Q: What does r²SCAN with independent particles and r²SCANh's gap, at long wavelengths give for In₄ZnMgGe₂N₈ (#6) (gap: own, wavelength: 589, thickness: 500)?
A: The long-wavelength refractive index (IPA) is 2.37 and the zero-frequency birefringence at the independent-particle level is 0.027.